DFT results

amorphous SiO2 with 4.1 OH per nm², reaction O-H* + Ru(EtCp)2 → O-Ru(EtCp)* + EtCpH (Ru(EtCp)2 = bis(ethylcyclopentadienyl)ruthenium) at a full inhibitor layer of octylphosphonic acid (bound by OctPO3H2 + OH* → PC8H18O3* + H2O; 4.1 per nm²), less one molecule per cell,, 1.45 nm² cell, gas at 10 Pa; transition-state theory on HSE06-D3(BJ)//r2SCAN+rVV10 (remark: not checked against measurements; from a constrained structure, not a true saddle; one patch of a glass that a learned potential made; the reference layer relaxed to a lower form; the separated products may be too high; the slab has a lower form; with estimated vibrations); log10 of the net rate per site in s⁻¹, ignoring competing reactions (150 °C): -39.7; log10 of the net rate per site in s⁻¹, ignoring competing reactions (250 °C): -32.8; log10 of the net rate per site in s⁻¹, ignoring competing reactions (350 °C): -28.0
amorphous HfO2 surface with 6.7 F atoms per nm², reaction Ru(EtCp)2 → Ru(EtCp)* + EtCp* (Ru(EtCp)2 = bis(ethylcyclopentadienyl)ruthenium) at a full inhibitor layer of aniline (bound by aniline → aniline*; 3.3 per nm²), 1.19 nm² cell, gas at 10 Pa; transition-state theory on r2SCAN+rVV10 (remark: not checked against measurements; from a constrained structure, not a true saddle; one patch of a glass that a learned potential made; the final products' energy is unknown; the slab has a lower form; with estimated vibrations); log10 of the net rate per site in s⁻¹, ignoring competing reactions (150 °C): -46.8; log10 of the net rate per site in s⁻¹, ignoring competing reactions (250 °C): -38.1; log10 of the net rate per site in s⁻¹, ignoring competing reactions (350 °C): -32.1